Calculated properties

[RPA@r2SCAN] magnesium hexafluorotitanate [C2/m]: formation energy from the elements = -3.60 eV per atom